DFT results

| crystal | space group | case | functional | remark | strain normal to the (100) plane [%] |
|---|---|---|---|---|---|
| Co2PtNi | #38 | -3% biaxial strain parallel to (100) | PBEsol | doubtful | 2.209 |
| CaZn3In | I4mm | +2% biaxial strain in the (100) plane | r2SCAN | - | -2.130 |
| N-niobium pentoxide | - | +3% biaxial strain parallel to (100) | HSE06 | - | -2.803 |
| SeO2 | Pmc21 | -0.75% biaxial strain in the (100) plane | HSE06+D3 | - | 0.058 |
| Hf2STe3 | C2/m | +3% biaxial strain in the (100) plane | r2SCAN+D3(BJ) | - | -1.896 |